{"compound": "rock-salt magnesia", "system": "B-on-Mg substitution neighboring a Li-on-Mg substitution, charge +1, spin 1/2, about Cs symmetry, nucleus: Mg with 6 O at 2.00 to 2.20 Å, 2.2 Å from the atom with the most spin", "method": "r²SCAN on HSE06 geometries", "remark": "HSE06, which gave the structure, may spread the hole too far; the isotropic part lacks core polarization", "isotropic HFCC of magnesium-25 [MHz]": 4.46, "b(²⁵Mg) = (A∥ − a)/2 [MHz]": -0.57}